Sr2PbSiCl2 in C2/c was studied in PET-MAD-S 1.6 (machine-learned potential) (remark: doubtful: the cell and its end members may not have kept one structure), where its E_mix (ref. Sr3SiCl2 and Pb3SiCl2, both Immm) equals -198.4 meV/atom.